LiCu2VO4 (I-42m, #121) (temperature: 900, carriers: electrons, doping: 19) was studied in r2SCAN meta-GGA, where its effective phonon energy for polar optical scattering equals 53 meV and its longitudinal (P-wave) modulus fed into AMSET equals 140 GPa.
Cs3Au3Bi2 (R-3m, #166) was studied in phonons at Γ and the response to a field (r2SCAN+rVV10), where its effective phonon energy for polar optical scattering equals 6 meV.